Calculated properties

* Zn₄Te₂SSe (Amm2, orthorhombic): GGA-PBEsol Te–neighbour distance averaged over the 4 closest atoms 2.592 angstrom
* Ag₃NbTe₂S₂ (Cmm2, orthorhombic): GGA-PBEsol Te–neighbour distance averaged over the 4 closest atoms 2.720 angstrom
* Zn₆Se₃TeS₂ (P2, monoclinic): GGA-PBEsol Te–neighbour distance averaged over the 4 closest atoms 2.610 angstrom, S–neighbour distance averaged over the 4 closest atoms 2.385 angstrom
* Cd₂Zn₄S₃Te₃ (Cm, monoclinic): r²SCAN Te–neighbour distance averaged over the 4 closest atoms 2.694 angstrom
* Cd₃Zn₂S₃TeSe (P1, triclinic): GGA-PBEsol Te–neighbour distance averaged over the 4 closest atoms 2.719 angstrom
* Ag₄Mg₂Ge₂Te₅S₃ (P1, triclinic): GGA-PBEsol Te–neighbour distance averaged over the 4 closest atoms 2.719 angstrom
* Ge₂BiSbTe₅ (Cm, monoclinic): GGA-PBEsol Te–neighbour distance averaged over the 4 closest atoms 3.002 angstrom
* Zn10S6Te3Se (P1): GGA-PBEsol Te–neighbour distance averaged over the 4 closest atoms 2.591 angstrom
* Hg₃ZnSe₂Te₂ (Pm, monoclinic): GGA-PBEsol Te–neighbour distance averaged over the 4 closest atoms 2.759 angstrom
* SnGeSb₂Te₂Se₃ (Cm, monoclinic): GGA-PBE Te–neighbour distance averaged over the 4 closest atoms 3.028 angstrom, Se–neighbour distance averaged over the 4 closest atoms 2.926 angstrom
* Hg₂TeO₄ (P2/c, monoclinic): r²SCAN+D3(BJ) Te–neighbour distance averaged over the 4 closest atoms 1.835 angstrom
* Ru₂TeSe₃ (P2₁, monoclinic): GGA-PBEsol Te–neighbour distance averaged over the 4 closest atoms 2.570 angstrom, Se–neighbour distance averaged over the 4 closest atoms 2.512 angstrom